First-principles data

| formula | case | functional | remark | log10 of the prefactor of the reaction from the adsorbed state in s⁻¹ (250 °C) | log10 of the rate constant of the reaction from the adsorbed state in s⁻¹ (250 °C) |
|---|---|---|---|---|---|
| OH-terminated amorphous HfO2 (6.7 OH nm⁻²) | reaction HfCl4 → HfCl3* + Cl* at a full inhibitor layer of dichlorodimethylsilane (bound by SiMe2Cl2 + H* → SiC2H6Cl* + HCl; 3.3 per nm²), less one molecule per cell,, 1.19 nm² supercell, gas pressure 10 Pa | transition-state theory on r²SCAN+rVV10 | not checked against measurements; an unconfirmed saddle; one patch of a glass that a learned potential made; with estimated vibrations | 12.4 | 1.1 |
| Cu(111) (clean surface) | reaction Ru(acac)2(CO)2 → C12H13O6Ru* + H* (by C-H scission; Ru(acac)2(CO)2 = bis(acetylacetonato)dicarbonylruthenium), 1.48 nm² supercell, gas pressure 10 Pa | transition-state theory on r²SCAN+rVV10 | this method missed its lab check on sticking probabilities; the adsorbed molecule has a nearly broken bond; with estimated vibrations | 12.6 | -2.7 |
| amorphous SiO2 with 4.1 OH per nm² | reaction O-[C3H9Si]* + Ir(MeCp)(chd) → O-Ir(chd)* + [C3H9Si]MeCp (Ir(MeCp)(chd) = (1,3-cyclohexadiene)(methylcyclopentadienyl)iridium) at a full inhibitor layer of (dimethylamino)trimethylsilane (bound by SiMe3(NMe2) + H* → SiC3H9* + C2H7N; 2.8 per nm²), 1.45 nm² cell, gas at 10 Pa | transition-state theory on r²SCAN+rVV10 | not checked against measurements; from a constrained structure, not a true saddle; one patch of a glass that a learned potential made; the slab has a lower form; with estimated vibrations | 12.7 | -30.2 |
| bare W(110) | reaction [C4H7O]* + Mo(cht)(CO)3 → [C4H7O]Mo(cht)(CO)2* + CO (Mo(cht)(CO)3 = tricarbonyl(cycloheptatriene)molybdenum) at a full inhibitor layer of butanal (bound by butanal → C4H7O* + ½ H2; 4.0 per nm²), less one molecule per cell,, 1.48 nm² cell, gas at 10 Pa | transition-state theory on r²SCAN+rVV10 | not checked against measurements; a spectator ligand has slipped on or left its metal; an unconfirmed saddle; with estimated vibrations | 13.1 | -7.8 |
| Ru(0001) (clean surface) | reaction MoO2(acac)2 → MoO2(acac)* + acac* (MoO2(acac)2 = bis(acetylacetonato)dioxomolybdenum), 1.57 nm² supercell, gas pressure 10 Pa | transition-state theory on r²SCAN+rVV10 | this method missed its lab check on sticking probabilities; a bond of the adsorbed molecule is much longer than in the gas; a higher saddle may lie on the way; an unconfirmed saddle; with estimated vibrations | 13.7 | 8.4 |
| pristine (100) surface of TiN | reaction TiCl4 → TiCl4* (between the inhibitors) at a full inhibitor layer of acetylacetone (enol) (bound by Hacac → C5H7O2* + ½ H2; 3.4 per nm²), less one molecule per cell,, 1.78 nm² supercell, gas pressure 10 Pa | transition-state theory on r²SCAN+rVV10 | not checked against measurements; from a constrained structure, not a true saddle; the adsorbed precursor is ionized, so this holds only at about one per cell; the top may be a constrained point on the way into the layer; with estimated vibrations | 11.5 | 13.0 |